Calculated properties

We ran HSE06+D3(BJ) on Hf2H4SeS3 (Cm, no. 8) (remark: doubtful: the cell and its end members may not have kept one structure) and found that its mixing energy relative to HfH2Se2 and HfH2S2 in the C2/m structure is 0.420 meV/atom.